orthorhombic Ag7Zn2Ga2 (Imm2), (010) surface plane, film 5.9 angstroms in thickness / PET-OMAD-S (machine-learned potential) / surface energy 0.88 J/m2
Sc6SiSe5, (010)-oriented slab, around 12 Å thick, {110} surface in the parent cubic setting, substitutional Al on the outermost Sc sites / PBEsol / mean distance to the nearest neighbour 2.610 Å / height between the outermost atoms 9.707 Å / distance from a replaced site to the nearest atom of the rest of the film 2.465 Å
2H-WS2 (P63/mmc), Si substituting for S, 1 in 16 / rVV10 / substitution energy 3.65 eV
tetragonal Ta3WMo2 (P4/mmm), (110) surface plane, film 9.0 angstroms in thickness / HSE06 (remark: doubtful: it includes the strain energy of another functional's geometry) / surface energy 3.03 J/m2
monoclinic CuFeCoGe2 (P2/c), nickel atom occupying a copper lattice site, substitution level 1/6 / r2SCAN / density of states within about 0.4 eV of the Fermi level 0.577 states/eV per atom
rhombohedral In7Te10 (R32), magnesium atom occupying an indium lattice site (site 1 of 3), substitution level 1/14 / r²SCAN+rVV10 / calculated widest gap near the Fermi level 1.377 eV / calculated gap between filled and empty levels 0.000 eV
trigonal Ba2SrV3O9 (P-3m1) / SCAN+rVV10 / magnetic moment 0.20 μB/atom
HfIrAl5 (P4/mmm), neutral Hf-on-Ir antisite, 56-atom cell / r2SCAN / mean outward shift of the defect site's first shell of neighbours 0.121 Å / largest shift of a host atom 0.123 Å